r2SCAN run on Mg2Pd5Al (space group Pbam, no. 55) finished: a-axis lattice constant = 5.440 Å, length of lattice vector b = 10.62 Å, unit-cell edge length c = 4.126 Å, crystallographic density D_x = 8.470 g/cm^3, mean NN distance = 2.602 Å, minimum distance between any two atoms = 2.546 Å
r2SCAN run on Y2ScTe2 (space group P4/mbm, no. 127), Hf-for-Y substitution, sublattice concentration 1/12 finished: a-axis lattice constant = 8.089 Å, unit-cell edge length c = 4.007 Å, mean dopant–neighbour distance over the 6 closest atoms = 3.045 Å, relative change in mean atomic volume = -1.378 %
r2SCAN run on Rb2PdF2Cl2 (space group Pmm2), Cs substituting for Rb (site 2 of 2), 1 in 8 finished: a-axis lattice constant = 3.967 Å, length of lattice vector b = 6.845 Å, unit-cell edge length c = 6.754 Å, mean dopant–neighbour distance over the 4 closest atoms = 3.028 Å, relative change in mean atomic volume = 1.715 %
r2SCAN run on TiPt8 (space group I4/mmm, no. 139), Lu-for-Pt substitution (next to 10 Pt and 2 Ti), sublattice concentration 1/24 finished: a-axis lattice constant = 8.386 Å, unit-cell edge length c = 3.945 Å, mean dopant–neighbour distance over the 12 closest atoms = 2.808 Å, relative change in mean atomic volume = 1.702 %
r2SCAN run on chalcopyrite AgGaTe2, Hf-for-Ag substitution, sublattice concentration 1/8 finished: a-axis lattice constant = 6.373 Å, unit-cell edge length c = 12.34 Å, mean dopant–neighbour distance over the 4 closest atoms = 2.763 Å, relative change in mean atomic volume = 2.017 %
HSE06 run on ordered Ga0.25Al0.75P0.5Sb0.5 (space group Cm, no. 8) finished: a-axis lattice constant = 13.58 Å, length of lattice vector b = 4.110 Å, unit-cell edge length c = 7.126 Å, crystallographic density D_x = 3.867 g/cm^3, mean NN distance = 2.446 Å, β angle of the conventional unit cell = 100.0 degrees
r2SCAN run on ordered GaP0.875As0.125 (space group P3m1, no. 156) finished: a-axis lattice constant = 3.859 Å, unit-cell edge length c = 25.46 Å
r2SCAN run on ScTaO4 (space group Pmn21, no. 31), P-for-O substitution (site 2 of 4), sublattice concentration 1/16 finished: a-axis lattice constant = 3.906 Å, length of lattice vector b = 6.186 Å, unit-cell edge length c = 9.380 Å, mean dopant–neighbour distance over the 2 closest atoms = 2.520 Å
r2SCAN run on Cd2HgSeTe2 (space group Cmc21), Ga substituting for Cd, 25% Ga finished: a-axis lattice constant = 13.48 Å, length of lattice vector b = 7.913 Å, unit-cell edge length c = 7.440 Å, mean dopant–neighbour distance over the 4 closest atoms = 2.616 Å, relative change in mean atomic volume = -0.331 %
r2SCAN run on SrCa2Au (space group Pnma, no. 62) finished: a-axis lattice constant = 7.982 Å, length of lattice vector b = 10.38 Å, unit-cell edge length c = 6.898 Å, crystallographic density D_x = 4.241 g/cm^3, mean NN distance = 3.064 Å, minimum distance between any two atoms = 3.040 Å
r2SCAN run on TaFe (space group Pm-3m) finished: a-axis lattice constant = 3.062 Å
r2SCAN run on Zn2HfO4 (space group Pbam) finished: a-axis lattice constant = 5.223 Å, length of lattice vector b = 9.617 Å, unit-cell edge length c = 3.247 Å
r2SCAN run on Hf2Zr2Ti3N7 (space group R3m, no. 160), Pb-for-Ti substitution (site 3 of 3), 11.1% Pb doping finished: a-axis lattice constant = 3.183 Å, unit-cell edge length c = 54.17 Å, mean dopant–neighbour distance over the 6 closest atoms = 2.511 Å, relative change in mean atomic volume = 4.569 %
r2SCAN run on YScN2 (space group P2/m, no. 10), O-for-N substitution (site 2 of 4), sublattice concentration 1/12 finished: a-axis lattice constant = 5.757 Å, length of lattice vector b = 3.329 Å, unit-cell edge length c = 8.138 Å, mean dopant–neighbour distance over the 6 closest atoms = 2.390 Å, relative change in mean atomic volume = -0.427 %
r2SCAN run on Ga5Al2P4As3 (space group R3m, no. 160), Cd-for-Al substitution (next to 1 As and 3 P), sublattice concentration 1/6 finished: a-axis lattice constant = 3.939 Å, unit-cell edge length c = 67.42 Å, mean dopant–neighbour distance over the 4 closest atoms = 2.541 Å, relative change in mean atomic volume = 0.959 %
PBEsol run on Ba3Pt4Sn4 (space group I-43m, no. 217), Sb-for-Sn substitution, 12.5% Sb doping finished: a-axis lattice constant = 8.381 Å, mean dopant–neighbour distance over the 4 closest atoms = 2.674 Å, relative change in mean atomic volume = 0.021 %
HSE06 run on Sr2TaN3 (space group C2/c, no. 15), Se-for-N substitution (site 1 of 4), sublattice concentration 1/12 finished: a-axis lattice constant = 6.158 Å, length of lattice vector b = 11.24 Å, unit-cell edge length c = 13.17 Å, mean dopant–neighbour distance over the 2 closest atoms = 2.579 Å, relative change in mean atomic volume = 6.794 %
r2SCAN run on PtPd3Te8 (space group C2/m, no. 12) finished: a-axis lattice constant = 10.56 Å, length of lattice vector b = 8.125 Å, unit-cell edge length c = 8.755 Å
r2SCAN run on Pb6SSe2Te3 (space group P3m1, no. 156), Sb-for-Pb substitution (site 1 of 6), sublattice concentration 1/18 finished: a-axis lattice constant = 4.475 Å, unit-cell edge length c = 22.00 Å, mean dopant–neighbour distance over the 6 closest atoms = 2.941 Å, relative change in mean atomic volume = 0.628 %
r2SCAN run on ordered In0.875Ga0.125P (space group Cm, no. 8), S-for-P substitution (site 5 of 8), sublattice concentration 1/16 finished: a-axis lattice constant = 27.12 Å, length of lattice vector b = 4.150 Å, unit-cell edge length c = 7.210 Å, mean dopant–neighbour distance over the 4 closest atoms = 2.620 Å, relative change in mean atomic volume = 0.919 %
r2SCAN run on Sn2TiO4 (space group P42/mbc, no. 135), W-for-Ti substitution, sublattice concentration 1/4 finished: a-axis lattice constant = 8.620 Å, unit-cell edge length c = 5.836 Å, mean dopant–neighbour distance over the 6 closest atoms = 1.985 Å, relative change in mean atomic volume = 0.510 %
r2SCAN run on Sr2Cu3ZnSn4 (space group C222), In substituting for Sn (site 1 of 3), 1 in 12 finished: a-axis lattice constant = 6.352 Å, length of lattice vector b = 6.331 Å, unit-cell edge length c = 11.17 Å, mean dopant–neighbour distance over the 4 closest atoms = 2.719 Å, relative change in mean atomic volume = 0.020 %
r2SCAN run on ordered MgS0.5Se0.25Te0.25 (space group P4mm, no. 99) finished: a-axis lattice constant = 3.866 Å, unit-cell edge length c = 11.14 Å, crystallographic density D_x = 3.671 g/cm^3, mean NN distance = 2.565 Å, average distance from Mg to its 6 nearest neighbors = 2.758 Å
r2SCAN run on Sn2Ge5Si9 (space group P1), Mg substituting for Sn (next to 2 Ge and 2 Si), 1 in 4 finished: a-axis lattice constant = 3.952 Å, length of lattice vector b = 8.996 Å, unit-cell edge length c = 10.53 Å, mean dopant–neighbour distance over the 4 closest atoms = 2.559 Å, relative change in mean atomic volume = -0.463 %